{"formula": "Sc3IrO", "sg": "Cmcm", "xc": "r2SCAN, for the best-conducting or the mean polarisation", "remark": "above a zero of ε1 at 1.11 eV that is too damped to count", "lowest plasmon energy for the most conductive or the average polarisation [eV]": 8.66}
{"formula": "monoclinic FePO4", "sg": "P21/c", "xc": "r2SCAN+U", "remark": "without LO-TO splitting", "ω_max(Γ) [cm⁻¹]": 1206}